Calculated properties

r2SCAN+D3(BJ)+SOC predicts that MoNb (Cmmm, no. 65) has a volume of 16 Å³/atom.